Simulation summary

SevenNet-0+D3(BJ) (machine-learned potential) gives a neutral Li interstitial in Bi2Te3 (R-3m) (under +1% of biaxial strain in the (0001) plane, 35-atom cell, Bi-rich) a formation enthalpy of -1.22 eV.

MACE-MPA-0 (machine-learned potential) gives a neutral vacant Ge site (site 2 of 2) in Ge2N4Si (P2_1/m, #11) (28-atom cell, μ_i = μ_i(pure element)) a formation enthalpy of 8.88 eV.

r2SCAN+D3(BJ)-ATM gives a neutral S interstitial in NbS4Sn (P2/m, #10) (24-atom cell, μ_i = μ_i(pure element)) a formation enthalpy of 1.13 eV.

r2SCAN+SOC predicts that a neutral vacant Nb site (site 2 of 2) in C5HfNb2Ta2 (Cm, #8) (30-atom cell, μ_i = μ_i(pure element)) (remark: doubtful: it includes the strain energy of another functional's geometry) has a formation enthalpy of 4.64 eV.

GGA-PBEsol predicts that a neutral vacant Cd site in wurtzite CdSe (P6_3mc, #186) (36-atom supercell, Cd-rich conditions) has a formation enthalpy of 3.29 eV.

GGA-PBE predicts that a neutral Sb vacancy (site 1 of 2) in In4PSb3 (Pmm2) (32-atom cell, from the pure elements) has a formation enthalpy of 2.13 eV.

r2SCAN+D4 gives a neutral vacant Sb site (next to 1 Se and 5 Te) in a sheet of Sb4SeTe5 (20-atom cell, μ_i = μ_i(pure element)) (remark: doubtful: it includes the strain energy of another functional's geometry) a formation enthalpy of 1.53 eV.

SevenNet-l3i5 (machine-learned potential) gives a neutral vacant vanadium site in N3VW2 (R32, #155) (24-atom cell, μ_i = μ_i(pure element)) a formation enthalpy of 1.21 eV.

GGA-PBE predicts that a neutral Mn interstitial in Ga4Mn (Im-3m, #229) (30-atom supercell, Mn-rich conditions) has a formation enthalpy of 1.02 eV.

SevenNet-l3i5+D3(BJ) (machine-learned potential) gives a neutral single vacancy (7-fold site) in alpha-B (48-atom cell, μ_i = μ_i(pure element)) a formation enthalpy of 2.24 eV.

r²SCAN gives a neutral vacant Si site (site 2 of 2) in Ge2Si (P3m1, #156) (24-atom supercell, Ge-rich conditions) a formation enthalpy of 2.64 eV.

SCAN gives a neutral Si vacancy (site 5 of 7) in GeSi7 (Pm) (32-atom cell, Ge-rich) (remark: doubtful: it includes the strain energy of another functional's geometry) a formation enthalpy of 4.43 eV.

GGA-PBE gives a neutral As antisite on the P site in CuPt-ordered AsGa2P (28-atom cell, μ_i = μ_i(pure element)) (remark: doubtful: it includes the strain energy of another functional's geometry) a formation enthalpy of 0.25 eV.

AM05 gives a neutral Ti-on-Ba antisite in Ba2SnTiO6 (Amm2) (30-atom cell, from the pure elements) (remark: doubtful: it includes the strain energy of another functional's geometry) a formation enthalpy of 3.58 eV.

PET-OMAD-S (machine-learned potential) gives a neutral Al interstitial in AlAs6Ga5 (P3m1, #156) (36-atom cell, μ_i = μ_i(pure element)) a formation enthalpy of 1.41 eV.

r²SCAN gives a neutral vacant C site (site 1 of 2) in C2Hf6N6TiZr (Pm, #6) (32-atom cell, μ_i = μ_i(pure element)) (remark: doubtful: it includes the strain energy of another functional's geometry) a formation enthalpy of 2.44 eV.

PET-OMat-S (machine-learned potential) predicts that a neutral Pt antisite on the Ni site in Ni2Pt (Immm, #71) (27-atom supercell, Pt-rich conditions) has a formation enthalpy of 0.02 eV.

PET-OMAD-S (machine-learned potential) predicts that a neutral Ir vacancy (site 2 of 4) in IrAl (P3m1) (under -3% of biaxial strain in the (0001) plane, 32-atom cell, Al-rich) has a formation enthalpy of 0.72 eV.

GGA-PBEsol gives neutral H at an interstitial site in Cd3Mg3S5Se (P3m1, #156) (36-atom cell, μ_i = μ_i(pure element)) (remark: doubtful) a formation enthalpy of 1.33 eV.

GGA-PBE gives a neutral vacant Ti site (site 1 of 3) in Ba2O9SrTi3 (P4mm, #99) (30-atom cell, μ_i = μ_i(pure element)) a formation enthalpy of 14.32 eV.

GGA-PBEsol predicts that a neutral vacant O site (site 5 of 6) in Be5CdO6 (Cm, #8) (36-atom cell, μ_i = μ_i(pure element)) (remark: doubtful: it includes the strain energy of another functional's geometry) has a formation enthalpy of 5.73 eV.

GGA-PBE gives a neutral Cl vacancy in a sheet of CdCl2 (36-atom cell, Cd-rich) a formation enthalpy of 1.53 eV.

PET-OMat-S (machine-learned potential) gives a neutral Sc antisite on the In site in InN2Sc (C2/m, #12) (32-atom cell, μ_i = μ_i(pure element)) a formation enthalpy of -4.54 eV.

GGA-PBE gives a neutral vacant Au site (site 1 of 2) in Au2BiSbTe4 (P1, #1) (32-atom cell, μ_i = μ_i(pure element)) a formation enthalpy of 0.32 eV.